{"formula": "tetragonal TlCdZnAgS4", "sg": "I-4", "xc": "WC", "remark": "doubtful: it includes the strain energy of another functional's geometry", "energy relative to the composition-weighted average of AgCd2TlS4 and AgZn2TlS4 in their I-42m forms [meV per atom]": -2.325}